formula & method & result \\
\hline
hexagonal boron nitride containing substitutional carbon at B(-1,0), B(1,2), N(0,1) and N(1,1), oxygen at N(-1,1) and beryllium at B(-1,1) under a strain of (+1%, 0%) & ΔSCF with r²SCAN (spin-purified singlet) & ZPL 2.549 eV \\
neutral OV center in 3C-SiC with two Ge cap atoms under (−0.5, −0.5, −1.5)% strain & ΔSCF r²SCAN & ZPL 1.163 eV \\
NV⁻ in diamond with side Si+Si+Si at (+2, +2, +2)% strain & VASP (PBE, k-mesh) & ZPL 1.825 eV; Huang-Rhys (HR) factor S 2.60 \\
OV⁰ in 3C-SiC with cap Sn at (+1.6, +1.2, −1.2)% strain & ΔSCF r²SCAN & ZPL 1.012 eV \\